Simulation summary

Compound	Symmetry	Case	Functional	Remark	Result
CuS2	Pnnm	(101) top surface, current along [010], single crystal with fully diffuse surfaces	r²SCAN + a Boltzmann size-effect model	not checked against measurements; its bulk resistivity comes from a calculation that missed its lab check	thin-film resistivity at 295 K and 5 nm thickness 36.9 μΩ-cm; thin-film resistivity at 295 K and 10 nm thickness 31.5 μΩ-cm; thin-film resistivity at 295 K and 20 nm thickness 28.7 μΩ-cm
PdIn	Pm-3m	averaged over orientations, single crystal with fully diffuse surfaces	PBEsol + a Boltzmann size-effect model	not checked against measurements; its bulk resistivity comes from a calculation that missed its lab check	thin-film resistivity at 295 K and 5 nm thickness 20.7 μΩ-cm; thin-film resistivity at 295 K and 10 nm thickness 16.4 μΩ-cm; thin-film resistivity at 295 K and 20 nm thickness 14.1 μΩ-cm; thin-film resistivity at 295 K and 50 nm thickness 12.8 μΩ-cm
hexagonal Rh3W	P63/mmc	grain-boundary-free, perfectly rough surfaces (p = 0), orientationally averaged	RPBE + a Boltzmann size-effect model	not checked against measurements; its bulk resistivity comes from a calculation that missed its lab check	thin-film resistivity at 295 K and 5 nm thickness 35.3 μΩ-cm; thin-film resistivity at 295 K and 10 nm thickness 29.2 μΩ-cm; thin-film resistivity at 295 K and 20 nm thickness 26.0 μΩ-cm; thin-film resistivity at 295 K and 50 nm thickness 24.1 μΩ-cm
tetragonal Co2ZrSi2	I4/mmm	monocrystalline with (101) top facet, current flow in the plane of that facet and normal to [010], zero surface specularity	r²SCAN + a Boltzmann size-effect model	not checked against measurements; its bulk resistivity comes from a calculation that missed its lab check	thin-film resistivity at 295 K and 5 nm thickness 17.0 μΩ-cm; thin-film resistivity at 295 K and 10 nm thickness 12.9 μΩ-cm; thin-film resistivity at 295 K and 20 nm thickness 10.8 μΩ-cm
CrB-type HfAl	Cmcm	(111) top surface, current along [10-1], single crystal with fully diffuse surfaces	r²SCAN + a Boltzmann size-effect model	not checked against measurements; its bulk resistivity comes from a calculation that missed its lab check	thin-film resistivity at 295 K and 5 nm thickness 50.8 μΩ-cm; thin-film resistivity at 295 K and 10 nm thickness 39.2 μΩ-cm; thin-film resistivity at 295 K and 20 nm thickness 33.4 μΩ-cm
cubic Ni3Si	Pm-3m	monocrystalline with (110) top facet, current flow in the plane of that facet and normal to [001], zero surface specularity	r²SCAN + a Boltzmann size-effect model	not checked against measurements; its bulk resistivity comes from a calculation that missed its lab check	thin-film resistivity at 295 K and 5 nm thickness 70.2 μΩ-cm; thin-film resistivity at 295 K and 10 nm thickness 52.9 μΩ-cm; thin-film resistivity at 295 K and 20 nm thickness 43.8 μΩ-cm
NiSi2	Fm-3m	(001) top surface, current along [110], single crystal with fully diffuse surfaces	r²SCAN + a Boltzmann size-effect model	not checked against measurements; its bulk resistivity comes from a calculation that missed its lab check	thin-film resistivity at 295 K and 5 nm thickness 21.9 μΩ-cm; thin-film resistivity at 295 K and 10 nm thickness 17.2 μΩ-cm; thin-film resistivity at 295 K and 20 nm thickness 14.4 μΩ-cm
LuSi	Cmcm	(001) top surface, current along [100], single crystal with fully diffuse surfaces	r²SCAN + a Boltzmann size-effect model	not checked against measurements; its bulk resistivity comes from a calculation that missed its lab check	thin-film resistivity at 295 K and 5 nm thickness 125 μΩ-cm; thin-film resistivity at 295 K and 10 nm thickness 88.9 μΩ-cm; thin-film resistivity at 295 K and 20 nm thickness 69.8 μΩ-cm
beta-LiAl	Fd-3m	(111) top surface, current along [10-1], single crystal with fully diffuse surfaces	r²SCAN + a Boltzmann size-effect model	not checked against measurements; its bulk resistivity comes from a calculation that missed its lab check	thin-film resistivity at 295 K and 5 nm thickness 77.2 μΩ-cm; thin-film resistivity at 295 K and 10 nm thickness 59.4 μΩ-cm; thin-film resistivity at 295 K and 20 nm thickness 49.2 μΩ-cm
L12 Rh3Zr	-	(001)-oriented single crystal, current direction [100], completely diffuse boundary scattering at the surfaces	r²SCAN + a Boltzmann size-effect model	not checked against measurements; its bulk resistivity comes from a calculation that missed its lab check	thin-film resistivity at 295 K and 5 nm thickness 17.7 μΩ-cm; thin-film resistivity at 295 K and 10 nm thickness 14.9 μΩ-cm; thin-film resistivity at 295 K and 20 nm thickness 13.3 μΩ-cm
Ni3Mg2Si Laves phase	-	monocrystalline with (11-20) top facet, current flow in the plane of that facet and normal to [1-10-1], zero surface specularity	r²SCAN + a Boltzmann size-effect model	not checked against measurements; its bulk resistivity comes from a calculation that missed its lab check	thin-film resistivity at 295 K and 5 nm thickness 39.9 μΩ-cm; thin-film resistivity at 295 K and 10 nm thickness 28.5 μΩ-cm; thin-film resistivity at 295 K and 20 nm thickness 22.5 μΩ-cm
orthorhombic AlMgSi	Pnma	grain-boundary-free, perfectly rough surfaces (p = 0), orientationally averaged	r²SCAN + a Boltzmann size-effect model	not checked against measurements; its bulk resistivity comes from a calculation that missed its lab check	thin-film resistivity at 295 K and 5 nm thickness 40.0 μΩ-cm; thin-film resistivity at 295 K and 10 nm thickness 29.4 μΩ-cm; thin-film resistivity at 295 K and 20 nm thickness 23.7 μΩ-cm; thin-film resistivity at 295 K and 50 nm thickness 20.2 μΩ-cm